{"compound": "FeS", "space_group": "Fm-3m", "method": "PBE+D2", "remark": "not the ground state", "magnetization M [μB per atom]": 1.55}
{"compound": "YHfFe4", "space_group": "F-43m", "method": "PBE", "magnetization M [μB per atom]": 1.00}
{"compound": "Ta5Cr5N12", "space_group": "P321", "method": "HSE06", "magnetization M [μB per atom]": 0.52}
{"compound": "SrCo2V2O8", "space_group": "R-3", "method": "r²SCAN", "magnetization M [μB per atom]": 0.00}
{"compound": "BaFe2P2O8", "space_group": "P-1", "system": "+1.6% uniaxial strain along [010]", "method": "PBE", "magnetization M [μB per atom]": 0.62}
{"compound": "SrRuO3", "space_group": "Pnma", "system": "+4.5% shear strain between [010] and [001]", "method": "PBEsol", "magnetization M [μB per atom]": 0.38, "experiment": "unstrained SrRuO3 (Pnma): saturation moment per atom 0.32 μB"}
{"compound": "NiAs-type CrSb", "method": "SCAN", "magnetization M [μB per atom]": 1.51}
{"compound": "Y6V4Rh13", "space_group": "Im-3m", "method": "PBE", "magnetization M [μB per atom]": 0.15}
{"compound": "Ti4FeIr2Co", "space_group": "R-3m", "method": "PBEsol", "magnetization M [μB per atom]": 0.28}
{"compound": "Ca6MnN5", "space_group": "P63/mcm", "system": "FM ordering", "method": "PBE", "magnetization M [μB per atom]": 0.17}
{"compound": "CrN", "space_group": "I4/mmm", "system": "-2.4% [110] uniaxial strain, lateral dimensions fixed", "method": "PBE", "magnetization M [μB per atom]": 0.00}
{"compound": "CoBr2", "system": "two-dimensional crystal", "method": "optB88-vdW", "magnetization M [μB per atom]": 0.98}
{"compound": "CrTiCN", "space_group": "Cm", "system": "strained +1.2% in shear between [001] and [010]", "method": "PBE", "magnetization M [μB per atom]": 0.00}
{"compound": "MnAuAl4", "space_group": "I422", "system": "+1.5% [001] uniaxial strain, lateral dimensions fixed", "method": "PBE", "magnetization M [μB per atom]": 0.36}
{"compound": "Mn2NCl", "space_group": "R-3m", "method": "PBEsol", "remark": "not the ground state", "magnetization M [μB per atom]": 1.36}
{"compound": "hcp Co", "space_group": "P63/mmc", "method": "LDA", "magnetization M [μB per atom]": 1.55, "experiment": "saturation moment per atom 1.72 μB (extrapolated to 0 K)"}